At the DFT-HSE06 level, rhombohedral S1 Se3 Sr4 (space group R-3m) shows a calculated least direct gap of 3.70 eV.
According to DFT-r2SCAN, tetragonal dysprosium titanium silicide (DyTiSi) (space group P4/nmm) (remark: 4f moments left out) has a net moment of 0.15 μB/atom.
According to DFT-r2SCAN, rhombohedral As1 O3 Sc1 (space group R3m) has a shear modulus of 33 GPa and a Young's modulus of 88 GPa.
According to Meep, on r²SCAN+rVV10, orthorhombic Ba6 O1 P3 (space group Cmc2_1) has a wire-grid extinction ratio at 248 nm of 22.1 dB and a wire-grid transmittance at 248 nm of 45 %.
At the Boltzmann equation in r²SCAN, with O's mass set to 1 level, orthorhombic F1 O7 Ru1 Ta2 (space group Cmmm) (temperature: 300, mass of: O, mass: 1.0) (remark: without scattering by spins) shows a lattice thermal conductivity along b at 300 K by the Boltzmann equation in r2SCAN, with one element's mass changed of 37.96 W/(m K) and a lattice thermal conductivity along c at 300 K by the Boltzmann equation in r2SCAN, with one element's mass changed of 64.70 W/(m K).
According to r²SCAN+U, monoclinic Bi1 Cr1 F1 O4 (space group C2/m) has a volume of 16.0 Å³/atom.
In experiments on CdSnP2 (I-42d), the electronic permittivity is 10 (chalcopyrite). According to r²SCAN with independent particles and HSE06's gap, chalcopyrite cadmium tin diphosphide (space group I-42d) has a spread of the onset of absorption between polarisations of 0.11 eV, an electronic permittivity by independent particles of 9.92, a limiting solar efficiency of a film 500 nm thick of 29.4 % and an absorption coefficient at 589 nm of 6.55 per μm.
At the DFT-r2SCAN level, orthorhombic hafnium zirconium nitride (HfZrN) (space group Pmn2_1) shows a volume of 15.7 Å³/atom.
According to strained cells' stresses (r²SCAN+rVV10), NaInSe2 (space group R-3m) (temperature: 300, carriers: electrons, doping: 19) has a longitudinal modulus, as AMSET was given it of 84 GPa.
According to Boltzmann equation in r²SCAN, monoclinic potassium manganese chromium sulfide (K2MnCr2S6) (space group Cm) (temperature: 300) (remark: without scattering by spins) has a mean lattice thermal conductivity in r2SCAN at 300 K of 4.55 W/(m K), a lattice thermal conductivity in its worst direction at 300 K by the Boltzmann equation in r2SCAN of 1.82 W/(m K) and a ratio of the best direction's lattice thermal conductivity to the worst's at 300 K by the Boltzmann equation in r2SCAN of 3.30.
At the Boltzmann equation in r²SCAN level, defect chalcopyrite HgGa2S4 (space group I-4) shows a share of the lattice thermal conductivity that is tunnelling between modes at 300 K by the Boltzmann equation in r2SCAN of 3.00 %, a ratio of the best direction's lattice thermal conductivity to the worst's at 300 K by the Boltzmann equation in r2SCAN of 1.04, a lattice thermal conductivity in its worst direction at 300 K by the Boltzmann equation in r2SCAN of 2.30 W/(m K), a mean width of the phonons, as a share of their frequency, at 300 K by the Boltzmann equation in r2SCAN of 2.00 % and a mean lattice thermal conductivity at 300 K by the Boltzmann equation in r2SCAN of 2.36 W/(m K).
At the DFT-r2SCAN level, hexagonal intermetallic Zr5CuSn3 (space group P6_3/mcm) shows a net moment of 0.00 μB/atom.
According to Boltzmann equation in r²SCAN, with Mg's mass set to 200.6, rhombohedral magnesium mercury telluride (MgHgTe2) (space group R3m) (temperature: 300, mass of: Mg, mass: 200.6) has a share of the lattice thermal conductivity that is tunnelling between modes at 300 K by the Boltzmann equation in r2SCAN, with one element's mass changed of 3.72 %, a share of the heat-carrying phonons' scattering that is by four-phonon collisions at 300 K by the Boltzmann equation in r2SCAN, with one element's mass changed of 42.1 %, a free path beyond which half of the heat is carried at 300 K by the Boltzmann equation in r2SCAN, with one element's mass changed of 43.5 nm, a lattice thermal conductivity along a at 300 K by the Boltzmann equation in r2SCAN, with one element's mass changed of 1.77 W/(m K), a lattice thermal conductivity along b at 300 K by the Boltzmann equation in r2SCAN, with one element's mass changed of 1.77 W/(m K) and a lattice thermal conductivity along c at 300 K by the Boltzmann equation in r2SCAN, with one element's mass changed of 1.62 W/(m K).
According to DFT-r2SCAN, CsVTeO6 (space group Imma) has a net moment of 0.00 μB/atom.
At the DFT-r2SCAN level, rhombohedral intermetallic Pu2Cu17 (space group R-3m) (remark: the magnetic order is undecided) shows a net moment of 0.59 μB/atom.
According to DFT-r2SCAN, triclinic S5 Sb1 Se1 (space group P1) has an electronic permittivity by r2SCAN of 5.77.